Simulation summary

| Compound | Case | Functional | Remark | Initial-state ΔBE(O 1s) vs. the O mean in the defect-free film [eV] | Initial-state oxygen 1s core-electron binding energy minus that of the same atom without the defect [eV] |
|---|---|---|---|---|---|
| low-density a-InGaZnO4 (ρ = 4.75 g/cm³) | O atom (bonded to 1 In, 1 Ga and 1 Zn; 2.69 Å from the defect) at interstitial H (charge -1; as a hydroxyl; nearest metals Zn at 2.4 Å, Zn at 2.4 Å, Zn at 2.5 Å, Zn at 2.5 Å and Ga at 2.6 Å) | r2SCAN | not checked against measurements; a learned potential made the glass; it may ionize in a larger cell; metals trap two of the electrons, and in HSE06 such forms are almost never as stable as charge +1; without the cell's charged background, about 0.2 eV higher per unit of positive charge; with the core hole its sign may differ | -0.66 | -0.37 |